Simulation summary

We ran r²SCAN on As substituting for S (site 1 of 5) in Mg2Zn3S5 (space group Cm) (1 in 15) and found that its net spin moment of the cell is 1 μB and its largest spin moment on one atom is 0.295 μB.
We ran GGA-PBE on copper substituting for strontium (Cu_Sr) in strontium nitride chloride (space group R-3m, #166) (1/14 substitution) (remark: doubtful) and found that its net spin moment of the cell is 1 μB and its largest spin moment on one atom is 0.303 μB.
When Zn substituting for In (site 1 of 3) in In3Ga2AlN6 (space group P3m1) (16.7% Zn) is calculated with GGA-PBEsol (remark: doubtful), the net spin moment of the cell is 0.206 μB and the largest spin moment on one atom is 0.114 μB.
When neutral hydrogen at an interstitial site (H_i) in copper chromium disulfide (space group R3m, #160) (28-atom simulation cell) is calculated with WC (remark: doubtful: the moment doesn't fit the electron count, so bands are partly filled on this k-mesh), the net spin moment of the cell is 20.77 μB and the largest spin moment on one atom is 2.882 μB.
When chlorine substituting for selenium (Cl_Se) (site 2 of 2) in ordered MoSe0.5Te1.5 (space group P3m1, #156) (x_Cl = 12.5%) is calculated with rVV10 (remark: doubtful), the net spin moment of the cell is 0.246 μB and the largest spin moment on one atom is 0.079 μB.
We ran GGA-PBE on a neutral N interstitial in GeSiN2O (space group Cc) (30-atom cell) and found that its net spin moment of the cell is 1 μB and its largest spin moment on one atom is 0.326 μB.
When a neutral calcium vacancy (V_Ca) in cubic calcium difluoride (24-atom simulation cell) is calculated with PW91, the net spin moment of the cell is 2 μB and the largest spin moment on one atom is 0.177 μB.
When In substituting for Sn in BaSnF4 (space group P4/nmm) (1 in 4) is calculated with LDA, the net spin moment of the cell is 1 μB and the largest spin moment on one atom is 0.255 μB.